DFT results

When the reaction [C2H5O]* + MoO2Cl2 → Cl* + [C2H5O]MoO2Cl at a full inhibitor layer of ethanol (bound by EtOH → C2H5O* + ½ H2; 5.4 per nm²) on clean Co(0001) (in-plane cell area 1.47 nm²) is calculated with r2SCAN+rVV10 (remark: not checked against measurements; the top may be a constrained point on the way into the layer), the transition-state level, with the zero of energy at the separated reactants is -0.42 eV.
When the reaction Hf-O + H2 → Hf-H + H-O of one molecule with one Hf-O bond in amorphous HfO2 network (arithmetic mean across 3 typical bonds) is calculated with r2SCAN+rVV10 (remark: barely checked against measurements; a learned potential made the glass; probably about 0.2 eV too low, to judge by coupled cluster on molecules; the search is unsure in glasses with a metal; at some sites the attacked bond doesn't fully break; at some sites a higher saddle may lie on the way), the E(TS) − E(free molecule) − E(empty glass) is 2.26 eV.
We ran r2SCAN+rVV10 on the reaction RuO4 → RuO3* + O* at a full inhibitor layer of benzotriazole (bound by benzotriazole → C6H4N3* + ½ H2; 5.0 per nm²) on TiN(100) (clean surface) (in-plane cell area 1.78 nm²) (remark: not checked against measurements; the top may be a constrained point on the way into the layer) and found that its transition-state level, with the zero of energy at the separated reactants is 2.01 eV and its ΔETS, inhibited minus uninhibited surface, each at its best site is 9.00 eV.
We ran r2SCAN+rVV10 on the reaction O-[C4H12NSi]* + HfCl4 → O-HfCl3* + [C4H12NSi]Cl* at a full inhibitor layer of bis(dimethylamino)dimethylsilane (bound by SiMe2(NMe2)2 + H* → SiC4H12N* + C2H7N; 2.0 per nm²) on amorphous TiO2 with 4.1 OH per nm² (1.46 nm² cell) (remark: not checked against measurements; one patch of a glass that a learned potential made) and found that its transition-state level, with the zero of energy at the separated reactants is -0.26 eV, its Ea from the adsorbed state is 1.03 eV and its E(adsorbed products) − E(separated reactants) is -0.82 eV.
When the reaction [C4H9S]* + SiH3(NiPr2) → NiPr2* + [C4H9S]SiH3 (SiH3(NiPr2) = (diisopropylamino)silane) at a full inhibitor layer of butanethiol (bound by BuSH → C4H9S* + ½ H2; 5.9 per nm²), less one molecule per cell, on clean Mo(110) (in-plane cell area 1.54 nm²) is calculated with optB88-vdW//r2SCAN+rVV10 (remark: not checked against measurements; from a constrained structure, not a true saddle), the transition-state level, with the zero of energy at the separated reactants is 3.63 eV and the Ea from the adsorbed state is 4.28 eV.
We ran rev-vdW-DF2 on r2SCAN+rVV10 geometries on the reaction Si-N + NH3 → Si-NH2 + H-N of one molecule with one Si-N bond in amorphous Si2N2O network (attack on Si bonded to 4 N, cleaving one typical 1.75 Å bond to N that links 3 Si, at 90° and 151° to that bond) (remark: barely checked against measurements; a learned potential made the glass; other bonds change too; probably about 0.2 eV too low, to judge by coupled cluster on molecules; the highest of 2 saddles; leaves out any barrier to the bond's final parting) and found that its E(TS) − E(free molecule) − E(empty glass) is 2.88 eV.
When the reaction O-H* + MoO2Br2 → O-MoOBr2(OH)* on amorphous Al2O3 with 7.2 OH per nm² (1.11 nm² cell) is calculated with rev-vdW-DF2//r2SCAN+rVV10 (remark: r2SCAN+rVV10 missed its lab check on barriers; one patch of a glass that a learned potential made; the slab has a lower form), the transition-state level, with the zero of energy at the separated reactants is -0.54 eV.
When the reaction H2 → H* + H* (on the surface's metal atoms) on bare tetragonal W2N(001), of the β-Mo2N type (1.46 nm² cell) is calculated with rev-vdW-DF2//r2SCAN+rVV10 (remark: r2SCAN+rVV10 missed its lab check on barriers; its electronic state is in doubt; the slab has a lower form), the transition-state level, with the zero of energy at the separated reactants is -0.59 eV.
We ran r2SCAN+rVV10 on the reaction [C4H10O3P]* + Mo(cht)(CO)3 → [C4H10O3P]Mo(cht)(CO)2* + CO (Mo(cht)(CO)3 = tricarbonyl(cycloheptatriene)molybdenum) at a full inhibitor layer of butylphosphonic acid (bound by BuPO3H2 + OH* → PC4H10O3* + H2O; 3.4 per nm²) on OH-terminated amorphous SiO2 (4.1 OH nm⁻²) (in-plane cell area 1.45 nm²) (remark: not checked against measurements; a spectator ligand has slipped on or left its metal; an unconfirmed saddle; one patch of a glass that a learned potential made; the slab has a lower form) and found that its transition-state level, with the zero of energy at the separated reactants is 1.04 eV and its Ea from the adsorbed state is 1.80 eV.
We ran rev-vdW-DF2 on r2SCAN+rVV10 geometries on the reaction As-Se + H2O → As-OH + H-Se of one molecule with one As-Se bond in amorphous As2Se3 network (lowest of all such bonds tested) (remark: barely checked against measurements; a learned potential made the glass; probably about 0.2 eV too low, to judge by coupled cluster on molecules; the molecule may have easier ways to react; includes a lasting rearrangement of the glass) and found that its E(TS) − E(free molecule) − E(empty glass) is 0.55 eV.
We ran optB88-vdW//r2SCAN+rVV10 on the reaction [C4H9S]* + Hf(NO3)4 → NO3* + [C4H9S]Hf(NO3)3 at a full inhibitor layer of butanethiol (bound by BuSH → C4H9S* + ½ H2; 6.1 per nm²), less one molecule per cell, on clean Cu(111) (in-plane cell area 1.48 nm²) (remark: not checked against measurements; from a constrained structure, not a true saddle; the products lie above the transition state) and found that its transition-state level, with the zero of energy at the separated reactants is 1.11 eV.
When the reaction N-H* + Ru(tmm)(CO)3 → N-Ru(CO)3(tmm·H)* (Ru(tmm)(CO)3 = tricarbonyl(trimethylenemethane)ruthenium) at a full inhibitor layer of 1,2,4-triazole (bound by triazole + NH2* → C2H2N3* + NH3; 3.4 per nm²), less one molecule per cell, on non-crystalline Si3N4 with 4.3 surface NH2 and 4.3 surface NH per square nanometer (in-plane cell area 1.16 nm²) is calculated with r2SCAN+rVV10 (remark: not checked against measurements; its edge-sharing tetrahedra may be unusually reactive; one patch of a glass that a learned potential made; the slab has a lower form), the transition-state level, with the zero of energy at the separated reactants is 1.04 eV, the Ea from the adsorbed state is 1.85 eV, the ΔETS, inhibited minus uninhibited surface, each at its best site is 0.67 eV and the E(adsorbed products) − E(separated reactants) is 0.31 eV.
When the reaction [C4H7O2]* + Ru(EtCp)2 → EtCp* + [C4H7O2]Ru(EtCp)* (Ru(EtCp)2 = bis(ethylcyclopentadienyl)ruthenium) at a full inhibitor layer of butanoic acid (bound by nPrCOOH → C4H7O2* + ½ H2; 6.3 per nm²), less one molecule per cell, on clean Ru(0001) (in-plane cell area 1.57 nm²) is calculated with rev-vdW-DF2//r2SCAN+rVV10 (remark: not checked against measurements; from a constrained structure, not a true saddle), the transition-state level, with the zero of energy at the separated reactants is 7.42 eV and the Ea from the adsorbed state is 7.86 eV.
We ran rev-vdW-DF2//r2SCAN+rVV10 on the reaction HfCp(NMe2)3 → C11H22HfN3* + H* (by C-H scission; HfCp(NMe2)3 = (cyclopentadienyl)tris(dimethylamido)hafnium) at a full inhibitor layer of hexafluoroacetylacetone (enol) (bound by Hhfac → C5HO2F6* + ½ H2; 2.0 per nm²), less one molecule per cell, on clean W(110) (in-plane cell area 1.48 nm²) (remark: not checked against measurements; an unconfirmed saddle) and found that its transition-state level, with the zero of energy at the separated reactants is -1.23 eV, its Ea from the adsorbed state is 1.10 eV and its ΔETS, inhibited minus uninhibited surface, each at its best site is 1.44 eV.
We ran r2SCAN on r2SCAN+rVV10 geometries on the reaction Si-O + NH3 → Si-NH2 + H-O of one molecule with one Si-O bond in Si27C18O45H54 supercell representing low-k OSG (SiCOH) with 2 terminal methyls per 3 Si (one site picked for a low-lying TS, d(Si–O) = 1.64 Å, ∠Si–O–Si = 130°, attacked Si bound to 3 O + 1 C, leaving O to 2 Si) (remark: barely checked against measurements; the glass is a bond-switching model; probably about 0.2 eV too low, to judge by coupled cluster on molecules) and found that its E(TS) − E(free molecule) − E(empty glass) is 1.20 eV and its activation energy relative to the molecule's lowest-energy state next to the bond is 1.22 eV.
We ran rev-vdW-DF2//r2SCAN+rVV10 on the reaction Ru(tmm)(CO)3 → Ru(tmm)(CO)2* + CO (Ru(tmm)(CO)3 = tricarbonyl(trimethylenemethane)ruthenium) at a full inhibitor layer of butanethiol (bound by BuSH + OH* → C4H9S* + H2O; 3.8 per nm²), less one molecule per cell, on disordered RuO2 adlayer on Ru(0001) with surface OH coverage of 3.8 per nm² (model of native RuOx on Ru) (in-plane cell area 1.57 nm²) (remark: not checked against measurements; a spectator ligand has slipped on or left its metal; an unconfirmed saddle; its electronic state is in doubt; one patch of a glass that a learned potential made; the reference layer relaxed to a lower form) and found that its transition-state level, with the zero of energy at the separated reactants is 2.20 eV, its Ea from the adsorbed state is 2.70 eV and its ΔETS, inhibited minus uninhibited surface, each at its best site is 1.62 eV.
When the reaction Si-O + HCl → Si-Cl + H-O of one molecule with one Si-O bond in non-crystalline silicon oxycarbide containing 9 atom % C but no H (simulation cell Si42C10O64) (one site picked for a low-lying TS, d(Si–O) = 1.7 Å, ∠Si–O–Si = 125°, attacked Si bound to 3 O + 1 C, leaving O to 2 Si) is calculated with PBE0-D3(BJ) on r2SCAN+rVV10 geometries (remark: barely checked against measurements; the glass is a bond-switching model; probably about 0.2 eV too low, to judge by coupled cluster on molecules), the E(TS) − E(free molecule) − E(empty glass) is 0.31 eV and the activation energy relative to the molecule's lowest-energy state next to the bond is 0.79 eV.
When the reaction Si-OH + H2 → Si-H + H2O of one molecule with one Si-OH bond in amorphous SiO2 with one OH group to six Si (modelled as Si36O75H6) (at one 1.61 Å bond picked as typical, with the attacked Si bonded to 4 O, and the leaving O to 1 H and 1 Si at an angle of 127° to the bond) is calculated with PBE0-D3(BJ) on r2SCAN+rVV10 geometries (remark: barely checked against measurements; the glass is a bond-switching model; probably about 0.2 eV too low, to judge by coupled cluster on molecules), the E(TS) − E(free molecule) − E(empty glass) is 2.34 eV and the activation energy relative to the molecule's lowest-energy state next to the bond is 2.48 eV.
We ran PBE0-D3(BJ) on r2SCAN+rVV10 geometries on the reaction Si-O + H2 → Si-H + H-O of one molecule with one Si-O bond in amorphous SiOCN with 11% H (modelled as Si40O40N18C10H14) (at one 1.62 Å bond picked as typical, with the attacked Si bonded to 3 O and 1 N, and the leaving O to 2 Si at an angle of 120° to the bond) (remark: barely checked against measurements; the glass is a bond-switching model; probably about 0.2 eV too low, to judge by coupled cluster on molecules; the attacked bond doesn't fully break) and found that its E(TS) − E(free molecule) − E(empty glass) is 2.70 eV and its activation energy relative to the molecule's lowest-energy state next to the bond is 2.82 eV.
When the reaction O-ZnEt* + O3 → O-Zn(CH2CH2-OOOH)* (oxidant's insertion; following O-H* + ZnEt2 → O-ZnEt* + C2H6; the grafted Zn is bonded to one O and one OH of the surface) on OH-covered wurtzite ZnO(0001) with 5.6 bridging OH groups per nm² (in-plane supercell area 1.08 nm²) is calculated with r2SCAN+rVV10 (remark: not checked against measurements; a higher saddle may lie on the way; a spin crossing wasn't calculated; one determinant describes ozone poorly; the polar slab has an unscreened field), the ΔE‡ measured from the infinitely separated reactants is -0.47 eV and the reverse activation barrier Ea(rev) is 1.91 eV.
We ran PBE0-D3(BJ) on r2SCAN+rVV10 geometries on the reaction Si-C + HF → Si-F + H-C of one molecule with one Si-C bond in a-SiCN:H with 21 at.% H (modeled as Si46N32C26H28) (arithmetic mean across 3 typical bonds) (remark: barely checked against measurements; the glass is a bond-switching model; this glass's gap and easiest reactions may be those of defects; probably about 0.2 eV too low, to judge by coupled cluster on molecules; many such bonds gave no path) and found that its E(TS) − E(free molecule) − E(empty glass) is 1.13 eV and its activation energy relative to the molecule's lowest-energy state next to the bond is 1.23 eV.